DFT results

At the r2SCAN+rVV10 level, the band of the O-C stretch of CH3 bonded to O (3 modes per cell) at the reacting site after the step O-H* + Si(nPr)(OMe)3 → O-Si(nPr)(OMe)2* + MeOH on OH-terminated amorphous SiO₂ (4.1 OH nm⁻²) (1.5 nm² cell) (remark: such values missed their lab check in r2SCAN+rVV10; one small patch, and a learned potential made the glass; the product may have lower forms) shows a harmonic freq. (intensity-weighted avg.) of 1092 cm^-1 and a harmonic band position after H → D exchange of 1062 cm^-1.